DFT results

* 1T'-molybdenum(IV) telluride, ultrathin sheet, 2 layers: DFT (LDA) cleavage energy 0.25 J/m²